Simulation summary

Calculations on NaBa4CuC2O10 [I-42m] (under 6 GPa) with PBEsol+DMFT yield a maximum long-time d-shell magnetic moment in the paramagnetic phase of 0.019 Bohr magnetons and a largest instantaneous d-shell moment m_inst of 0.812 Bohr magnetons.